First-principles data

## BrClILa [Pm, monoclinic], +3.38% shear strain between [100] and [010]
hybrid DFT (HSE06) results
mean distance to the nearest neighbour: 3.059 Å
shortest distance from La to its first shell of neighbours: 2.903 Å
longest distance from La to its first shell of neighbours: 3.539 Å

## KLiCu2Br4 [I222]
DFT-PBEsol results
remark: without LO-TO splitting
highest zone-center phonon: 304 cm⁻¹

## Cu2NbRu [P4/mmm, tetragonal], on the lattice of NbRuIr2
SCAN results
computed band gap: 0.00 eV

## Al5As4Bi3In2 [R3m, rhombohedral]
revPBE0+SOC results
computed band gap: 0.45 eV

## IrSi2 [Pnnm]
PET-OMat-S (machine-learned potential) results
bulk modulus: 168 GPa

## CuGeSr2 [Amm2, orthorhombic]
rSCAN results
remark: doubtful: it includes the strain energy of another functional's geometry
formation energy: -0.37 eV per atom

## Bi2Cs2O5 [P1, triclinic], -1.5% uniaxial strain along [100]
AM05 results
computed band gap: 1.46 eV

## AlInSSe2 [Cc, monoclinic]
BEEF-vdW results
formation energy: -0.75 eV per atom

## Cl2F4Rb2Zr [C2/m, monoclinic]
DFT-PBEsol results
remark: without LO-TO splitting
highest zone-center phonon: 553 cm⁻¹

## Ag3NiPd [P2/m, monoclinic], at 16 GPa
MACE-MPA-0 (machine-learned potential) results
volume: 14.5 Å³ per atom

## AgBi3O6 [P2/m, monoclinic]
PBEsol+D3(BJ) results
remark: doubtful
electron effective mass: 5.02 electron masses

## CsLiS2Zn [I-4m2, tetragonal]
hybrid DFT (HSE06) results
computed smallest direct gap: 3.774 eV

## ordered Hf0.75Zr0.25N [P4/mmm, tetragonal]
DFT-PBEsol results
lowest optical phonon at the zone centre (negative if imaginary): 106.7 cm⁻¹
resistivity from phonons at 300 K (in the basal plane): 11.24 μΩ cm
resistivity from phonons at 300 K (along c): 12.74 μΩ cm
electron-phonon coupling constant λ: 0.699
electrons' mean free path at 300 K: 5.989 nm

## AlCaGaS4 [P4/nbm, tetragonal]
DFT-PBEsol results
computed band gap: 2.16 eV

## ordered Ta0.5Nb0.5WMo4 [P-1, triclinic]
hybrid DFT (HSE06) results
formation energy: -0.09 eV per atom

## ordered CdS0.5Se0.25Te0.25 [Cm, monoclinic]
DFT-PBEsol results
bulk modulus: 52 GPa